LaZn3Ge (I4mm, No. 107); r2SCAN; shear modulus: 53 GPa; Young's modulus: 131 GPa
MgCd2ZnTe4 (I-4, No. 82); HSE06+D3; formation energy: -0.6 eV/atom
La3Ga5O12 (Ia-3d); DD-r²SCANH with spin-orbit coupling; excess of the least direct gap over the band gap by DD-r2SCANH: 0.00 eV
Fe2SiO4 (Pnma, No. 62); r2SCAN; largest atomic moment: 3.42 μB; magnetisation: 0.00 T; lead of parallel spins over the best other order: -23.7 meV per magnetic atom [measured: ordered moment 4 μB (for Fe, 4.2 K, Fe I site)]
Ba7Cr(O2)8 (Cm, No. 8); PBE0 (remark: the magnetic order is undecided); largest atomic moment: 2.97 μB; magnetisation: 0.11 T; lead of parallel spins over the best other order: 0.0 meV per magnetic atom
LiCaMgSiN3 (C2/m, No. 12); HSE06; calculated least direct gap: 4.65 eV
Ba4Ni48B24S (Cm, No. 8), no spin; r2SCAN; formation energy: -0.3 eV/atom
Cu2GeTeS2 (Imm2, No. 44); HSE06; calculated band gap: 1.0 eV
TaCd7Zn8Sn16Sb32 (P-4); r²SCAN+rVV10 (remark: the magnetic order is undecided); largest atomic moment: 0.99 μB; magnetisation: 0.01 T; size of the spin polarisation at Fermi level: 7 %; lead of parallel spins over the best other order: 2 meV per magnetic atom
(100)-oriented BiTeSe4 surface (P2/m, No. 10); r²SCAN+D3; work function: 5.8 eV
Li3TaO4 (P2/c, No. 13); r2SCAN; formation energy: -2.7 eV/atom
Mo3Al4Ge2 (C2, No. 5); r2SCAN; volume: 15 Å³/atom